Calculated properties

When Al2CTe [I-42d] is calculated with HSE06, the calculated minimum direct energy gap is 1.397 eV.